{"formula": "Bi2TeSe2", "sg": "C2/m, no. 12", "case": "isolated sheet, 2-layer-thick film", "xc": "hybrid DFT (HSE06)", "CBM depth below vacuum [eV]": 4.7}